crystal	symmetry	method	average interband ε₂ between 800 and 2500 nm
Sr3MgRh3	Cmcm	r²SCAN	27
Co$_{2}$Ba$_{2}$Ge$_{2}$C	P-1	r²SCAN	21
thallium antimonide (TlSb)	C2/m	r2SCAN+rVV10	16
Nb$_{4}$SiC$_{2}$	Cmcm	r²SCAN	48
Al$_{3}$U$_{2}$C$_{4}$	P6$_{3}$/mmc	r²SCAN	14
Sc2Ir	Pnma	r²SCAN	29
HfZrZn17	R3m	r²SCAN	39
In$_{5}$Ni$_{2}$Zr	I4/mmm	r²SCAN	28